| formula | space group | case | theory | result |
|---|---|---|---|---|
| Hf2Zn | I4/mmm | (1 0 0)-oriented surface, film thickness 6.4 Å | r2SCAN | average nearest-neighbor distance 2.852 Å; vertical distance between the film's topmost and bottommost nuclei 4.712 Å; shortest interatomic distance d_min 2.835 Å |
| NbPd8Ti2 | C2/m | (0 0 1)-oriented surface, film thickness 6.0 Å | r2SCAN | average nearest-neighbor distance 2.609 Å; vertical distance between the film's topmost and bottommost nuclei 5.187 Å; shortest interatomic distance d_min 2.551 Å |
| B4V3 | Immm | (0 1 0)-oriented surface, film thickness 4.5 Å | r2SCAN | average nearest-neighbor distance 1.924 Å; vertical distance between the film's topmost and bottommost nuclei 3.054 Å; shortest interatomic distance d_min 1.724 Å |
| barite (barium sulfate) | - | (0 0 1)-oriented surface, film thickness 10.7 Å | HSE06 | average nearest-neighbor distance 1.686 Å; vertical distance between the film's topmost and bottommost nuclei 10.00 Å; shortest interatomic distance d_min 1.448 Å |
| Ga5NP4 | Imm2 | (1 0 0)-oriented surface, film thickness 7.4 Å | r2SCAN | average nearest-neighbor distance 2.163 Å; vertical distance between the film's topmost and bottommost nuclei 6.218 Å; shortest interatomic distance d_min 1.867 Å |
| AlGe2Pt7 | I4/mmm | (1 0 0)-oriented surface, film thickness 4.0 Å | r2SCAN | average nearest-neighbor distance 2.506 Å; vertical distance between the film's topmost and bottommost nuclei 2.409 Å; shortest interatomic distance d_min 2.469 Å |
| Co2La2Mg | P4/mbm | (1 0 0)-oriented surface, film thickness 10.9 Å | r2SCAN | average nearest-neighbor distance 2.515 Å; vertical distance between the film's topmost and bottommost nuclei 9.368 Å; shortest interatomic distance d_min 2.288 Å |
| MoTa3 | C2/m | (1 0 0)-oriented surface, film thickness 4.6 Å | r2SCAN | average nearest-neighbor distance 2.644 Å; vertical distance between the film's topmost and bottommost nuclei 2.118 Å; shortest interatomic distance d_min 2.621 Å |
| MoPdPt | - | (110) surface slab, about 11 Å thick, orientation given in the ordered crystal's axes, with nickel in place of the outermost palladium | PBEsol | average nearest-neighbor distance 2.622 Å; distance between the outermost atomic planes 8.915 Å; nearest-neighbour distance from a substitution site to the rest of the slab 2.552 Å |
| AlBi2O6Sc | P21/c | (0 1 0)-oriented surface, film thickness 8.4 Å | PBEsol | average nearest-neighbor distance 1.990 Å; vertical distance between the film's topmost and bottommost nuclei 7.569 Å; shortest interatomic distance d_min 1.804 Å |
| Al4NiPtRu2 | R-3m | (11-20)-oriented surface, film thickness 6.3 Å | r2SCAN | average nearest-neighbor distance 2.512 Å; vertical distance between the film's topmost and bottommost nuclei 4.361 Å; shortest interatomic distance d_min 2.445 Å |
| AgMgSr | - | (100) surface slab, about 9 Å thick, orientation given in the ordered crystal's axes, with cadmium in place of the outermost silver | PBEsol | average nearest-neighbor distance 3.009 Å; distance between the outermost atomic planes 6.783 Å; nearest-neighbour distance from a substitution site to the rest of the slab 2.904 Å |
| HfZrO4 | I41/amd | (110) surface, 5.3 Å film | HSE06 | average nearest-neighbor distance 2.108 Å; vertical distance between the film's topmost and bottommost nuclei 3.575 Å; shortest interatomic distance d_min 2.049 Å |
| RuRhCoAl3 | P3m1 | (11-20) surface, 8.3 Å film | r2SCAN | average nearest-neighbor distance 2.491 Å; vertical distance between the film's topmost and bottommost nuclei 6.272 Å; shortest interatomic distance d_min 2.440 Å |
| Cu4Pd5W | P4/mmm | (1 1 0)-oriented surface, film thickness 7.9 Å | r2SCAN | average nearest-neighbor distance 2.575 Å; vertical distance between the film's topmost and bottommost nuclei 6.061 Å; shortest interatomic distance d_min 2.547 Å |
| Cd2HgSe2Te | P3m1 | (11-20)-oriented surface, film thickness 6.6 Å | r2SCAN | average nearest-neighbor distance 2.649 Å; vertical distance between the film's topmost and bottommost nuclei 5.153 Å; shortest interatomic distance d_min 2.594 Å |